At the DFT (r2SCAN) level, Li2CeFeH8 (space group P2/m) shows an average Bader charge of Li of 0.87 e, an average Bader charge of Ce of 1.92 e, an average Bader charge of Fe of 0.56 e and an average Bader charge of H of -0.53 e.
At the DFT (r2SCAN) level, Ca2NiP (space group Amm2) shows an average Bader charge of Ca of 1.31 e, an average Bader charge of Ni of -1.03 e and an average Bader charge of P of -1.60 e.
According to DFT (r2SCAN), tetragonal FeRhPd6 (space group P4/mmm) has an average Bader charge of Fe of 0.85 e, an average Bader charge of Rh of 0.10 e and an average Bader charge of Pd of -0.16 e.
At the DFT (r2SCAN) level, cubic ScPdZn3 (space group Pm-3m) shows an average Bader charge of Sc of 1.55 e, an average Bader charge of Pd of -1.05 e and an average Bader charge of Zn of -0.17 e.
According to DFT (r2SCAN), tetragonal BaNd2PdO5 (space group P4/mbm) has an average Bader charge of Ba of 1.55 e, an average Bader charge of Nd of 2.14 e, an average Bader charge of Pd of 0.74 e and an average Bader charge of O of -1.31 e.
According to DFT (r2SCAN), Ba2SrBN3 (space group P4/mmm) has an average Bader charge of Ba of 1.35 e, an average Bader charge of Sr of 1.50 e, an average Bader charge of B of 2.05 e and an average Bader charge of N of -2.08 e.
According to DFT (r2SCAN), orthorhombic Pt3Cu3Zn2 (space group Pmmm) has an average Bader charge of Pt of -0.64 e, an average Bader charge of Cu of 0.23 e and an average Bader charge of Zn of 0.61 e.
At the DFT (r2SCAN) level, trigonal RbCr(SeO4)2 (space group P-3) shows an average Bader charge of Rb of 0.91 e, an average Bader charge of Cr of 1.97 e, an average Bader charge of Se of 2.99 e and an average Bader charge of O of -1.11 e.
At the DFT (r2SCAN) level, BaSr4U3O14 (space group Cmce) shows an average Bader charge of Ba of 1.61 e, an average Bader charge of Sr of 1.64 e, an average Bader charge of U of 2.97 e and an average Bader charge of O of -1.22 e.
At the DFT (r2SCAN) level, orthorhombic Sr2Ir3As4 (space group Fmmm) shows an average Bader charge of Sr of 1.46 e, an average Bader charge of Ir of -0.53 e and an average Bader charge of As of -0.33 e.
At the r2SCAN+rVV10 level, orthorhombic SrBiSb (space group Cmcm) shows an average Bader charge of Sr of 1.36 e, an average Bader charge of Bi of -0.54 e and an average Bader charge of Sb of -0.82 e.
At the DFT (r2SCAN) level, orthorhombic NbRu3P2 (space group Pmc21) shows an average Bader charge of Nb of 1.39 e, an average Bader charge of Ru of -0.13 e and an average Bader charge of P of -0.50 e.
According to DFT (r2SCAN), tetragonal Ba2NiZn4 (space group I4/mmm) has an average Bader charge of Ba of 1.17 e, an average Bader charge of Ni of -0.73 e and an average Bader charge of Zn of -0.40 e.
At the r2SCAN+rVV10 level, C12H24N6O6S4 (space group P-1) shows an average Bader charge of C of 0.22 e, an average Bader charge of H of 0.28 e, an average Bader charge of O of -1.42 e, an average Bader charge of N of -1.34 e and an average Bader charge of S of 1.79 e.
According to DFT (r2SCAN), ZrFeIrGa (space group F-43m) has an average Bader charge of Zr of 1.55 e, an average Bader charge of Fe of -0.02 e, an average Bader charge of Ir of -1.71 e and an average Bader charge of Ga of 0.18 e.
According to r2SCAN+rVV10, triclinic Rb2HgIn2I6 (space group P-1) has an average Bader charge of Rb of 0.84 e, an average Bader charge of Hg of -0.07 e, an average Bader charge of In of 0.91 e and an average Bader charge of I of -0.57 e.
At the DFT (r2SCAN) level, orthorhombic Nb3Mn2Ga3 (space group Immm) shows an average Bader charge of Nb of 0.52 e, an average Bader charge of Mn of 0.11 e and an average Bader charge of Ga of -0.60 e.
According to r2SCAN+rVV10, monoclinic LiGaBr4 (space group P21/c) has an average Bader charge of Li of 0.91 e, an average Bader charge of Ga of 1.40 e and an average Bader charge of Br of -0.58 e.
According to DFT (r2SCAN), hexagonal BaPd2Ga (space group P63/mmc) has an average Bader charge of Ba of 1.26 e, an average Bader charge of Pd of -0.73 e and an average Bader charge of Ga of 0.20 e.
At the DFT (r2SCAN) level, hexagonal Zr2CuAl3 (space group P6/mmm) shows an average Bader charge of Zr of 1.22 e, an average Bader charge of Cu of -1.61 e and an average Bader charge of Al of -0.28 e.
According to DFT (r2SCAN), tetragonal CaY2Cu2 (space group P4/mbm) has an average Bader charge of Ca of 1.08 e, an average Bader charge of Y of 1.29 e and an average Bader charge of Cu of -1.83 e.
According to DFT (r2SCAN), tetragonal Ba2CaGa2O6 (space group I4/mmm) has an average Bader charge of Ba of 1.53 e, an average Bader charge of Ca of 1.60 e, an average Bader charge of Ga of 1.88 e and an average Bader charge of O of -1.41 e.
According to DFT (r2SCAN), tetragonal La9Ga4 (space group I4/m) has an average Bader charge of La of 0.79 e and an average Bader charge of Ga of -1.78 e.
At the DFT (r2SCAN) level, hexagonal Ti6AlBi2 (space group P-62m) shows an average Bader charge of Ti of 0.88 e, an average Bader charge of Al of -1.87 e and an average Bader charge of Bi of -1.72 e.